| crystal | case | theory | remark | result |
|---|---|---|---|---|
| gaseous TaS | name: tantalum monosulfide | ωB97M-V//ωB97X-D3(BJ) | a ground state's spin is unsure | Ta 6s character of the vertically ionized orbital 76 %; Ta 5d character of the vertically ionized orbital 20 %; rms radius of the orbital vacated by ionization without geometry relaxation 1.8 Å |
| gaseous TaCl(OMe) | name: chloro(methoxo)tantalum | ωB97M-V//ωB97X-D3(BJ) | a ground state's spin is unsure; spin-contaminated | Ta 6s character of the vertically ionized orbital 58 %; Ta 5d character of the vertically ionized orbital 40 %; rms radius of the orbital vacated by ionization without geometry relaxation 1.7 Å |
| gaseous TaCl(NMe2) | name: chloro(dimethylamido)tantalum | ωB97M-V//ωB97X-D3(BJ) | a ground state's spin is unsure; spin-contaminated | Ta 6s character of the vertically ionized orbital 52 %; Ta 5d character of the vertically ionized orbital 43 %; rms radius of the orbital vacated by ionization without geometry relaxation 1.7 Å |
| gaseous TaO(OH) | name: hydroxooxotantalum | ωB97M-V//ωB97X-D3(BJ) | spin-contaminated | Ta 6s character of the vertically ionized orbital 58 %; Ta 5d character of the vertically ionized orbital 33 %; proportion of the orbital losing an electron on vertical ionization that is not described by the free atoms' occupied shells 6 %; rms radius of the orbital vacated by ionization without geometry relaxation 1.7 Å |